Computed values

- YScPd (P31m), substitutional Zn impurity at the Sc site, substitution level 1/9: r2SCAN+SOC (remark: doubtful: it includes the strain energy of another functional's geometry) substitutional energy -0.3 eV